First-principles data

- YSi<sub>2</sub> (001) [I4<sub>1</sub>/amd] on a Ge<sub>3</sub>N<sub>4</sub> (10-10) [P31c] substrate: r2SCAN+rVV10 (remark: this method failed a lab check: work of separation) W<sub>sep</sub> 2.48 J m⁻²